First-principles data

DFT (r2SCAN) predicts that an O atom (bonded to 1 In and 3 Zn; 2.84 Å from the defect) at an O vacancy (charge +2; the missing O was bonded to 1 In and 3 Zn; nearest metals Zn at 2.0 Å, Zn at 2.0 Å, In at 2.4 Å, Zn at 2.5 Å and Zn at 2.9 Å) in amorphous mixed oxide of indium, gallium and zinc in the atomic proportions 1:3:6 (remark: such values missed their lab check; a learned potential made the glass) has a ¹⁷O quadrupole coupling constant (C_Q) of -3.25 MHz and an asymmetry parameter of the nuclear quadrupole interaction of 0.58. LAK on r²SCAN geometries predicts that an O atom (bonded to 1 In and 2 Ga; 3.23 Å from the defect) at an O vacancy (charge 0; the missing O was bonded to 3 Ga; nearest metals Ga at 1.5 Å, Ga at 1.8 Å, Ga at 2.4 Å, Ga at 2.9 Å and In at 3.6 Å) in amorphous indium gallium oxide with an atomic In:Ga ratio of 1:5 (remark: such values missed their lab check; a learned potential made the glass) has a ¹⁷O quadrupole coupling constant (C_Q) of 4.39 MHz.